Calculated properties

Task: estimate the r2SCAN ΔSCF on r2SCAN+rVV10 geometries result for a C atom (bonded to O and 2 C) of intact adsorbed acetylacetone (enol) on beta-Ga₂O₃ (010) (clean surface) (adsorbed at a surface density of 0.73 × 10¹⁴ per cm²) (remark: not checked against measurements; the surface is metastable, as it has a lower form; at best metastable, as a reacted form is lower; a bond of the surface opens; less sure, as electrons probably drifted into a level that the hole pulls down).
Answer: C 1s core-electron binding energy shift (ΔCEBE) relative to C attached to O and 2 C in gas-phase 2,4-pentanedione, with bond lengths to heavy atoms of 1.25, 1.43 and 1.50 Å -0.03 eV and final-state (screening) part of the C 1s shift (relative to C bonded to O and 2 C in gaseous Hacac, 1.25, 1.43 and 1.50 Å from its heavy neighbours) -1.70 eV

Q: What does PBEsol ΔSCF on r2SCAN+rVV10 geometries give for a C atom (bonded to H, 2 C and Hf; one of 8 alike) of intact adsorbed Hf(MeCp)2Me(OMe) on OH-terminated m-HfO₂(1̄11) (terminal OH: 2.3 nm⁻², bridging OH: 2.3 nm⁻²) (adsorbed at a surface density of 0.76 × 10¹⁴ per cm²) (remark: not checked against measurements)?
A: The core-level C 1s binding-energy shift (relative to C bonded to H, 2 C and Hf in gaseous Hf(MeCp)2Me(OMe), a mean over 8 such atoms) is -0.29 eV.

Task: estimate the PBEsol ΔSCF on r2SCAN+rVV10 geometries result for a C atom (in C5H5Ni; bonded to H and 2 C; one of 3 alike) of the adsorbed product of the step N-H* + NiCp2 → N-Ni(C5H5)* + CpH on β-Si₃N₄(0001) (6.0 NH₂/nm², 6.0 NH/nm²) (adsorbed at a surface density of 0.67 × 10¹⁴ per cm²) (remark: not checked against measurements; the product may have lower forms).
Answer: C 1s core-level shift with respect to C bound to 4 H atoms in gaseous CH₄ -3.66 eV

Q: What does r2SCAN ΔSCF on r2SCAN+rVV10 geometries give for a C atom (in C6MoO5; bonded to Mo, and to 2 Si and 2 Ti of the surface) of reacted Mo(CO)6 (split into C6MoO5 (on Si and Ti) and O (on Si and Ti)) on bare C54-TiSi2(001) (coverage 0.64 per nm²) (remark: not checked against measurements; the thin slab distorts; the surface is metastable, as it has a lower form; other products may be lower)?
A: The C 1s core-level shift (work function of the adsorbate-free surface added) with respect to C bound to O and Mo in gaseous molybdenum hexacarbonyl is -6.88 eV, the initial-state part of the C 1s shift (relative to C bonded to O and Mo in gaseous hexacarbonylmolybdenum, after adding the adsorbate-free surface's work function) is -3.55 eV and the final-state (screening) part of the C 1s shift (relative to C bonded to O and Mo in gaseous hexacarbonylmolybdenum, after adding the adsorbate-free surface's work function) is -3.33 eV.

Q: What does RPBE ΔSCF on r2SCAN+rVV10 geometries give for a C atom (bonded to 3 H and C; C-C 1.51 Å) of intact adsorbed Hf(NEtMe)4 on (2×2)-O_hcp/Ru(0001) at θ_O = 0.25 (adsorbed at a surface density of 0.57 × 10¹⁴ per cm²) (remark: not checked against measurements)?
A: The core-level C 1s binding-energy shift (relative to C bonded to 3 H and C in gaseous Hf(NEtMe)4, after adding the adsorbate-free surface's work function) is -0.47 eV.

Q: What does r2SCAN ΔSCF on r2SCAN+rVV10 geometries give for a C atom (in C12H34HfN4; bonded to 3 H and N; C-N 1.48 Å; one of 3 alike) of reacted Hf(NEtMe)4 (turned into C12H34HfN4 (with H2 from the slab, on O)) on low-cristobalite SiO₂ (101) facet terminated by single silanols at 4.9/nm² (adsorbed at a surface density of 0.61 × 10¹⁴ per cm²) (remark: not checked against measurements; other products may be lower)?
A: The core-level shift of C 1s, referenced to C bonded to 3 H and N in isolated Hf(NEtMe)4, mean of 4 such atoms is 0.64 eV, the ΔEIS(C 1s) relative to C bonded to 3 H and N in gaseous Hf(NEtMe)4, averaged over 4 such atoms is 1.17 eV and the C 1s CLS final-state contribution (ref. C bonded to 3 H and N, gaseous Hf(NEtMe)4, mean over 4 such atoms) is -0.53 eV.

Q: What does PBEsol ΔSCF on r2SCAN+rVV10 geometries give for a C atom (in C6H5CoO; bonded to H, 2 C and Co; one of 5 alike) of the adsorbed product of the step CoCp(CO)2 → Co(C5H5)(CO)* + CO* on pristine platinum (111) substrate (adsorbed at a surface density of 0.94 × 10¹⁴ per cm²) (remark: not checked against measurements; not fully relaxed in its magnetic state; the product may have lower forms)?
A: The core-level C 1s binding-energy shift (relative to C bonded to H, 2 C and Co in gaseous CoCp(CO)2, after adding the adsorbate-free surface's work function) is -1.04 eV.

Q: What does RPBE ΔSCF on r2SCAN+rVV10 geometries give for a C atom (bonded to 3 H and C; 2.7 Å above the adsorbate-free surface's top heavy atom) of intact adsorbed AlEt3 on pristine cobalt (0001) substrate (adsorbed at a surface density of 1.19 × 10¹⁴ per cm²) (remark: not checked against measurements; partly dissociated, with a bond stretched by over 18%; at best metastable, as a reacted form is lower)?
A: The core-level C 1s binding-energy shift (relative to C bonded to 3 H and C in gaseous AlEt3, after adding the adsorbate-free surface's work function) is -1.17 eV.

Q: What does r2SCAN ΔSCF give for the point defect Re_Si in 4H-silicon carbide in P6₃mc (4H polytype, charge -1, on the Si site with 4 C at 1.89 to 1.90 Å, atom: C with 3 Si at 1.83 Å and 1 Re at 2.03 Å, 2.0 Å from the defect) (remark: such values missed their lab check)?
A: The C 1s BE shift referenced to the same crystallographic site in the pristine host is -0.91 eV, the C 1s core-level shift with respect to the site-averaged pristine bulk value is -0.93 eV, the initial-state contribution to the C 1s core-level shift relative to the same site in the perfect crystal is -0.73 eV and the core-hole screening component of the carbon 1s XPS chemical shift vs. the same crystallographic site in the defect-free crystal is -0.18 eV.

Task: estimate the HSE06 ΔSCF on r2SCAN+rVV10 geometries result for a C atom (in C6H16NSi; bonded to 3 H and C; one of 4 alike) of reacted SiH3(NiPr2) (split into C6H16ClNSi (with Cl from the slab, with no bond to the surface) and H (on Ge)) on Cl/Si₀.₅Ge₀.₅(100)-(2×1) with two Cl per dimer, one on each atom (adsorbed at a surface density of 0.82 × 10¹⁴ per cm²) (remark: not checked against measurements; one random arrangement of the alloy; other products may be lower).
Answer: C 1s binding energy minus that of C bonded to 3 H and C in gaseous SiH₃(NiPr₂) -0.68 eV

Q: What does CCSD(T) with a fixed core hole on r2SCAN+rVV10 geometries give for a C atom (bonded to H and 2 C; C-C 1.35 to 1.49 Å; one of 2 alike) of gaseous cyclopentadiene (CpH) (molecule in isolation)?
A: The C 1s core-level shift with respect to C bound to 4 H atoms in gaseous CH₄ is -0.72 eV.

Q: What does HSE06 ΔSCF on r2SCAN+rVV10 geometries give for a C atom (bonded to H, O and 2 C; one of 3 alike) of intact adsorbed Al(OiPr)3 on hydroxylated α-Al₂O₃(0001) termination with 15.3 μ-OH/nm² (adsorbed at a surface density of 0.73 × 10¹⁴ per cm²) (remark: not checked against measurements)?
A: The core-level C 1s binding-energy shift (relative to C bonded to H, O and 2 C in gaseous Al(OiPr)3) is -1.08 eV.

Q: What does r2SCAN ΔSCF on r2SCAN+rVV10 geometries give for a C atom (bonded to 3 H and N; one of 8 alike) of intact adsorbed Hf(NMe2)4 on pristine aluminum (111) substrate (adsorbed at a surface density of 0.91 × 10¹⁴ per cm²) (remark: not checked against measurements; the hole is probably overscreened in this small cell)?
A: The core-level C 1s binding-energy shift (relative to C bonded to 3 H and N in gaseous Hf(NMe2)4, a mean over 8 such atoms, after adding the adsorbate-free surface's work function) is -1.02 eV and the final-state (screening) part of the C 1s shift (relative to C bonded to 3 H and N in gaseous Hf(NMe2)4, a mean over 8 such atoms, after adding the adsorbate-free surface's work function) is -2.06 eV.

Q: What does HSE06 ΔSCF on r2SCAN+rVV10 geometries give for a C atom (in C3H7O; bonded to H, O and 2 C) of reacted iPrOH (split into C3H7O (on Zn) and H (on O)) on ZnO(0001) (wurtzite, hydroxylated, 5.6 bridging OH/nm²) (adsorbed at a surface density of 0.92 × 10¹⁴ per cm²) (remark: not checked against measurements; the slab has an unscreened polarization field; other products may be lower)?
A: The C 1s core-level shift (CLS) vs. C bonded to H, O and 2 C in gas-phase iPrOH is -2.69 eV.

Q: What does PBEsol ΔSCF on r2SCAN+rVV10 geometries give for a C atom (in C5H7O2; bonded to O and 2 C; one of 2 alike) of reacted acetylacetone (enol) (split into C5H7O2 (on Ga) and H (on N)) on clean GaN(101̄0) (adsorbed at a surface density of 1.01 × 10¹⁴ per cm²) (remark: not checked against measurements; other products may be lower; less sure, as electrons probably drifted into a level that the hole pulls down)?
A: The core-electron binding-energy shift of C 1s relative to C bonded to O and 2 C in Hacac vapour, C–O 1.25 Å, C–C 1.43 to 1.50 Å is -1.02 eV.

Q: What does PBEsol ΔSCF on r2SCAN+rVV10 geometries give for a C atom (bonded to 3 H and Si; one of 2 alike) of intact adsorbed SiH2Me2 on bare Cu(111) (coverage 1.14 per nm²) (remark: not checked against measurements)?
A: The core-level C 1s binding-energy shift (relative to C bonded to 3 H and Si in gaseous SiH2Me2, after adding the adsorbate-free surface's work function) is -1.25 eV.

Task: estimate the r2SCAN ΔSCF on r2SCAN+rVV10 geometries result for a C atom (bonded to H, 2 C and Ru; C-C 1.44 to 1.46 Å, C-Ru 2.12 Å; one of 2 alike) of intact adsorbed Ru(EtCp)2 on clean RuAl(110) (adsorbed at a surface density of 1.00 × 10¹⁴ per cm²) (remark: not checked against measurements; partly dissociated, with a bond stretched by over 18%; at best metastable, as a reacted form is lower).
Answer: core-level C 1s binding-energy shift (relative to C bonded to H, 2 C and Ru in gaseous Ru(EtCp)2, a mean over 2 such atoms, after adding the adsorbate-free surface's work function) -0.95 eV, initial-state part of the C 1s shift (relative to C bonded to H, 2 C and Ru in gaseous Ru(EtCp)2, a mean over 2 such atoms, after adding the adsorbate-free surface's work function) 1.22 eV and final-state (screening) part of the C 1s shift (relative to C bonded to H, 2 C and Ru in gaseous Ru(EtCp)2, a mean over 2 such atoms, after adding the adsorbate-free surface's work function) -2.17 eV

Q: What does PBEsol ΔSCF on r2SCAN+rVV10 geometries give for a C atom (bonded to 2 H, C and Al, and to W of the surface; C-C 1.53 Å, C-Al 1.99 Å, C-surface W 2.77 Å; one of 2 alike) of intact adsorbed AlEt3 on bare W(110) (coverage 0.88 per nm²) (remark: not checked against measurements; at best metastable, as a reacted form is lower)?
A: The core-level C 1s binding-energy shift (relative to C bonded to 2 H, C and Al in gaseous AlEt3, after adding the adsorbate-free surface's work function) is -0.89 eV.

Task: estimate the r2SCAN ΔSCF on r2SCAN+rVV10 geometries result for a C atom (bonded to 3 H and Si; one of 2 alike) of intact adsorbed SiMe2(NMe2)2 on clean MgO(100) (adsorbed at a surface density of 0.71 × 10¹⁴ per cm²) (remark: not checked against measurements).
Answer: C 1s XPS chemical shift vs. C bonded to 3 H and one Si in gas-phase BDMADMS -0.09 eV, C 1s core-electron binding-energy shift excluding final-state effects, relative to C coordinated by 3 H and Si in gas-phase SiMe₂(NMe₂)₂ 0.80 eV and C 1s final-state shift referenced to C bonded to 3 H and Si in the free Me2Si(NMe2)2 molecule -0.89 eV

Task: estimate the r2SCAN ΔSCF on r2SCAN+rVV10 geometries result for a C atom (bonded to 3 H and O) of intact adsorbed MeOH on chlorinated rutile TiO2(110), with 2.6 terminal Cl and 2.6 bridging Cl per nm² (adsorbed at a surface density of 0.87 × 10¹⁴ per cm²) (remark: not checked against measurements).
Answer: C 1s ΔBE vs. C bonded to 3 H and O in MeOH gas 0.11 eV, initial-state part of the C 1s shift (relative to C bonded to 3 H and O in gaseous MeOH) 1.84 eV and final-state (screening) part of the C 1s shift (relative to C bonded to 3 H and O in gaseous MeOH) -1.73 eV

Task: estimate the r2SCAN ΔSCF on r2SCAN+rVV10 geometries result for a C atom (in C7H9; bonded to 3 C) of the adsorbed product of the step Ru(EtCp)2 → Ru(EtCp)* + EtCp* on (2×2) phase of fcc-site O on Ir(111) at 1/4 ML coverage (adsorbed at a surface density of 0.98 × 10¹⁴ per cm²) (remark: not checked against measurements; the product may have lower forms).
Answer: core-level C 1s binding-energy shift (relative to C bonded to 3 C and Ru in gaseous Ru(EtCp)2, after adding the adsorbate-free surface's work function) -0.71 eV, initial-state part of the C 1s shift (relative to C bonded to 3 C and Ru in gaseous Ru(EtCp)2, after adding the adsorbate-free surface's work function) 2.34 eV and final-state (screening) part of the C 1s shift (relative to C bonded to 3 C and Ru in gaseous Ru(EtCp)2, after adding the adsorbate-free surface's work function) -3.05 eV

Task: estimate the PBEsol ΔSCF on HSE06 geometries result for a C atom (bonded to 1 H at 1.09 Å and 3 Si at 1.86 Å; bonded to the added H; 2.2 Å into the 4H-SiC from the interface) at a Si vacancy with added 2 H (charge -2; 2.2 Å into the 4H-SiC from the interface) in a stack of SiO2 on 4H-SiC(11-20) (remark: atoms' shifts narrowly missed their lab check; one small model of the interface).
Answer: C 1s BE shift vs. the same atom without the defect -1.11 eV, C 1s core-level shift in the initial-state approximation, with respect to the same atom in the absence of the defect -1.34 eV and screening part of the defect-induced C 1s core-level shift (same atom, with vs. without the defect) 0.23 eV

Task: estimate the PBEsol ΔSCF on r2SCAN+rVV10 geometries result for a C atom (bonded to H and 2 O, and to O of the surface) of intact adsorbed HCOOH on hydroxylated hexagonal La₂O₃(0001) (10.0 OH/nm²) (adsorbed at a surface density of 0.83 × 10¹⁴ per cm²) (remark: not checked against measurements; one of several forms of this termination; the surface is metastable, as it has a lower form; at best metastable, as a reacted form is lower; a bond of the surface opens; a little less sure, as it converged slowly).
Answer: C 1s binding energy shift vs. gaseous HCOOH (reference C bonded to H and 2 O) -3.05 eV

Task: estimate the PBEsol ΔSCF on r2SCAN+rVV10 geometries result for a C atom (in C4H10N; bonded to 2 H, N and C; one of 2 alike) of reacted Ta(NtBu)(NEt2)3 (split into C12H29N3Ta (on O and Zr) and C4H10N (on Zr)) on bare monoclinic ZrO2(-111) (coverage 0.56 per nm²) (remark: not checked against measurements; other products may be lower).
Answer: core-level C 1s binding-energy shift (relative to C bonded to 2 H, N and C in gaseous Ta(NtBu)(NEt2)3, a mean over 6 such atoms) -0.66 eV